Simulation summary

We ran DFT-r2SCAN on hexagonal N35Si14Ta8TlW6 [P-6] and found that its relative area of the most exposed facet family in the Wulff construction is 95 %, its flatness of the equilibrium crystal shape is 32.68, its crystal elongation from the Wulff construction is 1 and its equilibrium morphology sphericity is 0.22. We ran DFT-PBEsol on RbSc15O4 [P-6m2] and found that its relative area of the most exposed facet family in the Wulff construction is 78 %, its crystal elongation from the Wulff construction is 1 and its energy of formation for a particle 5 nanometres in size is -1.054 eV atom⁻¹. We ran r2SCAN+rVV10 on rhombohedral B16O2RbSc7Ta2 [R-3m] and found that its relative area of the most exposed facet family in the Wulff construction is 77 %, its crystal elongation from the Wulff construction is 1 and its energy of formation for a particle 5 nanometres in size is -1.039 eV atom⁻¹. When hexagonal Cs3GaIn4Pd3 [P-6m2] is calculated with r2SCAN+rVV10, the relative area of the most exposed facet family in the Wulff construction is 65 % and the crystal elongation from the Wulff construction is 1. We ran DFT-r2SCAN on hexagonal InNbSe8W3 [P6_3/mmc] (face: (0 0 1)) and found that its relative area of the most exposed facet family in the Wulff construction is 85 %, its flatness of the equilibrium crystal shape is 10.58, its crystal elongation from the Wulff construction is 1 and its proportion of the equilibrium crystal habit covered by {0001} faces is 85 %. When Fe6CoAl [P4/mmm] is calculated with DFT-r2SCAN (remark: 38% if the elements aren't told apart), the relative area of the most exposed facet family in the Wulff construction is 22 %. We ran DFT-PBEsol on orthorhombic F3O6SbTa2 [I222] and found that its relative area of the most exposed facet family in the Wulff construction is 56 % and its flatness of the equilibrium crystal shape is 1.03. When tetragonal AcLaN12Y10 [P4mm] is calculated with DFT-r2SCAN, the relative area of the most exposed facet family in the Wulff construction is 62 %, the crystal elongation from the Wulff construction is 1 and the energy of formation for a particle 5 nanometres in size is -1.744 eV atom⁻¹. We ran DFT-r2SCAN on hexagonal Hf7N8Rb [P-6m2] and found that its relative area of the most exposed facet family in the Wulff construction is 67 % and its crystal elongation from the Wulff construction is 1. We ran r2SCAN+rVV10 on monoclinic SSe4Sn3 [C2/m] and found that its relative area of the most exposed facet family in the Wulff construction is 55 %, its flatness of the equilibrium crystal shape is 2.03, its crystal elongation from the Wulff construction is 2.1 and its energy of formation for a particle 5 nanometres in size is -0.349 eV atom⁻¹. We ran r2SCAN+rVV10 on monoclinic Ba3O14 [C2/m] (remark: with most of the surface rearranged) and found that its relative area of the most exposed facet family in the Wulff construction is 57 %, its crystal elongation from the Wulff construction is 1.03 and its equilibrium morphology sphericity is 0.76. We ran DFT-r2SCAN on triclinic Al2LiMg2O48RbSi16V4 [P-1] and found that its relative area of the most exposed facet family in the Wulff construction is 89 %, its flatness of the equilibrium crystal shape is 13.37, its crystal elongation from the Wulff construction is 1.77 and its equilibrium morphology sphericity is 0.32. When rhombohedral C3F2KSc2Zr2 [R-3m] is calculated with r2SCAN+rVV10, the relative area of the most exposed facet family in the Wulff construction is 81 %, the crystal elongation from the Wulff construction is 1 and the equilibrium morphology sphericity is 0.46. When trigonal Ba2NiO6Ti [P-3m1] is calculated with r2SCAN+U, the relative area of the most exposed facet family in the Wulff construction is 66 %, the flatness of the equilibrium crystal shape is 1 and the equilibrium morphology sphericity is 0.86. When tetragonal Cl2F2Ti [I4_1/a] is calculated with DFT-r2SCAN (remark: with most of the surface rearranged), the relative area of the most exposed facet family in the Wulff construction is 97 %, the flatness of the equilibrium crystal shape is 1, the crystal elongation from the Wulff construction is 1.06 and the equilibrium morphology sphericity is 0.86. When monoclinic Mg2O9V4 [C2/c] is calculated with DFT-r2SCAN (remark: 32% if the elements aren't told apart), the relative area of the most exposed facet family in the Wulff construction is 22 %. When monoclinic Co3Ir7 [C2/m] is calculated with DFT-r2SCAN (remark: 73% if the elements aren't told apart), the relative area of the most exposed facet family in the Wulff construction is 40 %. We ran r2SCAN+rVV10 on tetragonal GeSc4Se3 [I4/mmm] (remark: 90% if the elements aren't told apart) and found that its relative area of the most exposed facet family in the Wulff construction is 59 %. We ran r2SCAN+rVV10 on KBa2MgMn4As5 [P4mm] and found that its relative area of the most exposed facet family in the Wulff construction is 68 % and its crystal elongation from the Wulff construction is 1. We ran r2SCAN+rVV10 on monoclinic CsLi11S16Sb3Ta [P2_1] and found that its relative area of the most exposed facet family in the Wulff construction is 55 %. We ran DFT-r2SCAN on rhombohedral Bi4O9 [R-3m] (remark: with most of the surface rearranged) and found that its relative area of the most exposed facet family in the Wulff construction is 63 %, its flatness of the equilibrium crystal shape is 1.58, its crystal elongation from the Wulff construction is 1 and its equilibrium morphology sphericity is 0.88. We ran DFT-r2SCAN on GaTiW3Si8N16 [P-6m2] and found that its relative area of the most exposed facet family in the Wulff construction is 95 %, its flatness of the equilibrium crystal shape is 41.52, its crystal elongation from the Wulff construction is 1 and its equilibrium morphology sphericity is 0.19. We ran r2SCAN+rVV10 on tetragonal Bi4SeY5 [I4/m] (remark: 100% if the elements aren't told apart) and found that its relative area of the most exposed facet family in the Wulff construction is 66 %. We ran r2SCAN+rVV10 on trigonal Cs2N8ScZr5 [P-3m1] and found that its relative area of the most exposed facet family in the Wulff construction is 70 %, its flatness of the equilibrium crystal shape is 4.48, its crystal elongation from the Wulff construction is 1, its equilibrium morphology sphericity is 0.64 and its energy of formation for a particle 5 nanometres in size is -1.534 eV atom⁻¹. We ran DFT-r2SCAN on monoclinic LiO7V6 [C2/m] (remark: 91% if the elements aren't told apart) and found that its relative area of the most exposed facet family in the Wulff construction is 65 %. We ran DFT-r2SCAN on trigonal C3NaNb4S2 [P-3m1] and found that its relative area of the most exposed facet family in the Wulff construction is 43 %, its crystal elongation from the Wulff construction is 1 and its equilibrium morphology sphericity is 0.84. We ran DFT-r2SCAN on trigonal Bi2CNb2 [P-3m1] and found that its relative area of the most exposed facet family in the Wulff construction is 86 %, its flatness of the equilibrium crystal shape is 12.61, its crystal elongation from the Wulff construction is 1 and its equilibrium morphology sphericity is 0.39. We ran DFT-r2SCAN on triclinic B2Ba2O5 [P-1] and found that its relative area of the most exposed facet family in the Wulff construction is 33 %, its flatness of the equilibrium crystal shape is 1.5 and its crystal elongation from the Wulff construction is 1.06. When hexagonal Nb2O5 [P6_4] is calculated with DFT-r2SCAN, the relative area of the most exposed facet family in the Wulff construction is 79 % and the flatness of the equilibrium crystal shape is 1. When monoclinic Ca2NaO10Ta3 [P2_1] is calculated with DFT-r2SCAN (remark: with most of the surface rearranged), the relative area of the most exposed facet family in the Wulff construction is 51 % and the crystal elongation from the Wulff construction is 1. When orthorhombic O11V2W2 [Pbam] (face: (0 0 1)) is calculated with DFT-r2SCAN, the relative area of the most exposed facet family in the Wulff construction is 52 %, the flatness of the equilibrium crystal shape is 1.05 and the equilibrium morphology sphericity is 0.83. When tetragonal AsSc4Se3 [I4/mmm] is calculated with r2SCAN+rVV10 (remark: 97% if the elements aren't told apart), the relative area of the most exposed facet family in the Wulff construction is 63 %.